interstitial oxygen in amorphous indium gallium zinc oxide (In:Ga:Zn = 1:1:2), site hosting a peroxide anion at net defect charge 0, cation–O distances 2.01 Å (Zn) and 2.17 Å (In) for one atom, 1.97 Å (Zn) and 2.29 Å (In) for the other, electron chemical potential at the CBM, ½O<sub>2</sub> reference state by DFT-r2SCAN (remark: a learned potential made the glass; not checked against measurements, and a related check on crystals missed; a single hole may be bound too weakly; one site in one model; includes a lasting rearrangement of the glass) => ΔE<sub>f</sub> (charge -1) -0.30 eV